{"formula": "trigonal HfS2(0001) on top of cubic ZrO2(111)", "xc": "r2SCAN+rVV10", "work of separation per unit area [J/m2]": 0.44, "minimum distance across the interface d_min [Å]": 3.28, "interface dipole (ID) [eV]": -0.58}
{"formula": "rhombohedral PdCoO2(01-12) on top of rhombohedral ScCl3(0001)", "xc": "r2SCAN+rVV10", "remark": "this method failed a lab check: work of separation", "work of separation per unit area [J/m2]": 0.36}
{"formula": "Fm-3m GeTe(110) on P21/m TiS3(001)", "xc": "r2SCAN+rVV10", "work of separation per unit area [J/m2]": 0.31, "minimum distance across the interface d_min [Å]": 3.37, "interface dipole (ID) [eV]": -0.34}
{"formula": "trirutile MgSb2O6(100) on top of cubic GeTe(100)", "xc": "r2SCAN+rVV10", "work of separation per unit area [J/m2]": 0.96, "minimum distance across the interface d_min [Å]": 1.81, "interface dipole (ID) [eV]": 1.47}